DFT results

Ti2Sn2TeS3Se4 in P1 | HSE06 (remark: doubtful: it includes the strain energy of another functional's geometry) | ΔH_mix relative to TiSnS2Se2 (C2) and TiSnTe2Se2 (C2): 3.744 meV/atom